First-principles data

PBE0-D3(BJ)//ωB97X-D3(BJ) predicts that gaseous PdCp2 (name: bis(cyclopentadienyl)palladium) (remark: not checked against measurements; lacks the spin-orbit correction) has a VDE (rearranged anion) of 2.01 eV. ωB97M-V//ωB97X-D3(BJ) predicts that gaseous PtMe3(NH2) (name: amidotrimethylplatinum) (remark: not checked against measurements; spin-contaminated; lacks the spin-orbit correction) has a negative-ion vertical detachment energy of 3.34 eV.